Compound & Symmetry & Theory & Curie Weiss temperature [K] \\
\hline
potassium cadmium iridium oxide K$_{2}$Cd$_{2}$IrO$_{6}$ & C2/m, No. 12 & r2SCAN meta-GGA & -415 \\
SrRuF6 & C2 & r2SCAN meta-GGA & -3.1 \\
NiS2O6F2 & P-3 & r2SCAN+U+rVV10 & 4.7 \\
cobalt chromium oxide Co$_{3}$CrO$_{8}$ & Cc, No. 9 & r2SCAN meta-GGA & -243 \\